HSE06 on r2SCAN geometries run on low-density amorphous InGaZnO4 (5.53 g/cm³), O atom (bonded to 1 In, 2 Ga and 1 Zn; 3.07 Å from the defect) at interstitial H (charge +1; as a hydroxyl; nearest metals Zn at 2.4 Å, Ga at 2.6 Å, Ga at 2.6 Å, In at 3.1 Å and Zn at 3.2 Å) (remark: such values missed their lab check; a learned potential made the glass) finished: quadrupole coupling C_Q of ¹⁷O = -3.06 MHz